Simulation summary

When a molybdenum atom occupying a gallium lattice site in ordered Ga0.25Al0.75P (space group P-43m) (an ordered alloy) is calculated with DD-RSH-CAM, the zero-phonon line (ZPL) for hole capture at q = 0 is 1.38 eV, the reorganisation energy λ for hole capture by a centre of charge 0 is 0.23 eV, the mean energy of the phonons coupled to hole capture by a centre of charge 0 is 42 meV, the lower limit on the Huang–Rhys factor for hole capture by a center of charge 0 is 5.5, the classical NMP hole-capture barrier (initial charge state 0) is 1.45 eV and the peak emission energy E_em for hole capture at charge 0 (if radiative) is 1.15 eV.

When a niobium atom occupying a gallium lattice site in ordered Ga0.125Al0.875N (space group Cm) (an ordered alloy) is calculated with r2SCAN with HSE06 band edges, the zero-phonon line (ZPL) for hole capture at q = +1 is 2.87 eV, the reorganisation energy λ for hole capture by a centre of charge +1 is 0.83 eV, the mean energy of the phonons coupled to hole capture by a centre of charge +1 is 86 meV, the lower limit on the Huang–Rhys factor for hole capture by a center of charge +1 is 9.7, the classical NMP hole-capture barrier (initial charge state +1) is 1.24 eV and the emission linewidth at 300 K for hole capture by the +1 charge state is 0.65 eV.

When a palladium atom occupying a hafnium lattice site in ordered Hf0.5Zr0.5O2 (space group P21) (an ordered alloy) is calculated with DD-RSH-CAM, the ZPL (e⁻ capture at q = -1) is 3.80 eV, the relaxation energy for electron capture in charge state -1 is 1.52 eV, the mean phonon energy of the q → q − 1 electron-capture transition with q = -1 is 74 meV, the S (Huang–Rhys, lower bound) for e⁻ capture at q = -1 is 20.6, the classical barrier for nonradiative electron capture in the -1 charge state is 0.85 eV and the vertical emission energy for radiative electron capture by the -1 state is 2.28 eV.

When a zirconium atom occupying an aluminum lattice site in ordered Ga0.875Al0.125As (space group F-43m) (an ordered alloy) is calculated with DD-RSH-CAM (remark: this method missed its lab check on levels), the zero-phonon line (ZPL) for hole capture at q = 0 is 1.15 eV, the reorganisation energy λ for hole capture by a centre of charge 0 is 0.09 eV, the peak emission energy E_em for hole capture at charge 0 (if radiative) is 1.07 eV and the emission linewidth at 300 K for hole capture by the 0 charge state is 0.16 eV.

When a copper atom occupying a zinc lattice site in zincblende ZnS (space group F-43m) is calculated with HSE06 (remark: this method missed its lab check on levels), the ZPL (e⁻ capture at q = 0) is 2.30 eV, the relaxation energy for electron capture in charge state 0 is 0.27 eV, the mean phonon energy of the q → q − 1 electron-capture transition with q = 0 is 33 meV, the S (Huang–Rhys, lower bound) for e⁻ capture at q = 0 is 8.0, the classical barrier for nonradiative electron capture in the 0 charge state is 3.88 eV and the vertical emission energy for radiative electron capture by the 0 state is 2.03 eV.

When a tungsten atom occupying a germanium lattice site in tetragonal GeO2 is calculated with HSE06, the ZPL (e⁻ capture at q = +2) is 2.22 eV, the relaxation energy for electron capture in charge state +2 is 0.87 eV, the mean phonon energy of the q → q − 1 electron-capture transition with q = +2 is 87 meV, the S (Huang–Rhys, lower bound) for e⁻ capture at q = +2 is 9.9, the classical barrier for nonradiative electron capture in the +2 charge state is 0.52 eV and the vertical emission energy for radiative electron capture by the +2 state is 1.35 eV.

We ran r2SCAN with HSE06 band edges on a molybdenum atom occupying an aluminum lattice site in ordered In0.5Al0.5P (space group P-4m2) and found that its zero-phonon line (ZPL) for hole capture at q = 0 is 1.24 eV, its reorganisation energy λ for hole capture by a centre of charge 0 is 0.10 eV and its emission linewidth at 300 K for hole capture by the 0 charge state is 0.17 eV.

We ran r2SCAN with HSE06 band edges on Sn on Zn's site in Zn4SeS3 (space group P-43m) (an ordered alloy) (remark: a charge may not be stable) and found that its zero-phonon line (ZPL) for hole capture at q = 0 is 1.54 eV, its reorganisation energy λ for hole capture by a centre of charge 0 is 0.59 eV, its mean energy of the phonons coupled to hole capture by a centre of charge 0 is 26 meV, its lower limit on the Huang–Rhys factor for hole capture by a center of charge 0 is 22.6, its classical NMP hole-capture barrier (initial charge state 0) is 0.38 eV and its emission linewidth at 300 K for hole capture by the 0 charge state is 0.43 eV.

When a vanadium atom occupying an aluminum lattice site in ordered Ga0.75Al0.25P (space group P-43m) (an ordered alloy) is calculated with r2SCAN with HSE06 band edges (remark: this method missed its lab check on levels), the zero-phonon line (ZPL) for hole capture at q = -1 is 1.84 eV, the reorganisation energy λ for hole capture by a centre of charge -1 is 0.16 eV, the mean energy of the phonons coupled to hole capture by a centre of charge -1 is 29 meV, the lower limit on the Huang–Rhys factor for hole capture by a center of charge -1 is 5.6, the classical NMP hole-capture barrier (initial charge state -1) is 4.25 eV and the emission linewidth at 300 K for hole capture by the -1 charge state is 0.23 eV.

We ran DD-RSH-CAM on a cerium atom occupying an yttrium lattice site in Y3Al5O12 garnet (remark: not checked against measurements) and found that its zero-phonon line (ZPL) for hole capture at q = 0 is 4.20 eV, its reorganisation energy λ for hole capture by a centre of charge 0 is 1.27 eV, its mean energy of the phonons coupled to hole capture by a centre of charge 0 is 74 meV, its lower limit on the Huang–Rhys factor for hole capture by a center of charge 0 is 17.3, its classical NMP hole-capture barrier (initial charge state 0) is 1.68 eV and its peak emission energy E_em for hole capture at charge 0 (if radiative) is 2.93 eV.

When a cerium atom occupying a barium lattice site in tetragonal perovskite BaTiO3 is calculated with HSE06 (remark: the perfect host is probably unstable at 0 K; not checked against measurements), the ZPL (e⁻ capture at q = +2) is 1.78 eV, the relaxation energy for electron capture in charge state +2 is 1.38 eV, the mean phonon energy of the q → q − 1 electron-capture transition with q = +2 is 63 meV, the S (Huang–Rhys, lower bound) for e⁻ capture at q = +2 is 21.9 and the classical barrier for nonradiative electron capture in the +2 charge state is 0.03 eV.